Calculated properties

Task: estimate the RPBE result for an isolated Cl adatom on Fe(100).
Answer: adatom–Fe bond length (shortest) at the most stable site 2.39 angstrom, adsorption height at the most stable site, measured from the clean surface's topmost atom 2.14 angstrom, net atomic charge from Bader analysis at the most stable site -0.65 e and adatom local spin magnetic moment, magnitude, by Hirshfeld analysis at the energetically most favourable site 0.16 Bohr magnetons